First-principles data

Task: estimate the PET-MAD-S 1.6 (machine-learned potential) result for Mg3CuTi4N8 (space group P1).
Answer: lowest zone-center optical phonon frequency (negative if imaginary) 106.6 1/cm

Task: estimate the PBEsol result for Hf2W7 (space group P-3m1).
Answer: V/N 16.4 Å3/atom

Task: estimate the HSE06 result for TiZrO4 (space group C2/m).
Answer: strong-absorption onset (α = 10 μm⁻¹) 5.028 eV, reflectance (589 nm) 12.86 %, index of refraction n for 589 nm light 2.118, Im(ñ) at 589 nm 0.000, index of refraction n for 193 nm light 2.176 and Im(ñ) at 193 nm 1.283
As measured, TiZrO4 (Pbcn) has a refractive index of 2.2 (film, at 500 nm).

Q: What does r²SCAN+D3(BJ)-ATM give for C9H9NO2 (space group P-1) (+2.4% equibiaxial strain in (001), other strain components zero) (remark: doubtful)?
A: The m_e* is 1.63 m0.